Simulation summary

Within r2SCAN, Hf3Zr3MnSb2 (P-62m) is found to have an electronic density of states N(E_F) with SO coupling of 0.50 per eV per atom. SrPdPt2Si2 (No. 164) was studied in r2SCAN, where its electronic density of states N(E_F) with SO coupling equals 0.43 per eV per atom. Au2GeSb (No. 59) was studied in r2SCAN, where its electronic density of states N(E_F) with SO coupling equals 0.41 per eV per atom. Within r2SCAN, La8RuIr5 (No. 82) is found to have an electronic density of states N(E_F) with SO coupling of 0.60 per eV per atom and a spin-orbit-corrected cohesive energy E_coh of 5.54 eV atom⁻¹. Within r2SCAN, La3Rh2Sn4 (C2/m) is found to have an electronic density of states N(E_F) with SO coupling of 0.60 per eV per atom. SrMg2AgAu4 (No. 166) was studied in r2SCAN, where its electronic density of states N(E_F) with SO coupling equals 0.28 per eV per atom. Mg2NiIr3Ge4 (P-4m2) was studied in r2SCAN, where its electronic density of states N(E_F) with SO coupling equals 0.41 per eV per atom. Within r2SCAN+rVV10, Sr2CaPd3Bi4 (No. 115) is found to have an electronic density of states N(E_F) with SO coupling of 0.51 per eV per atom.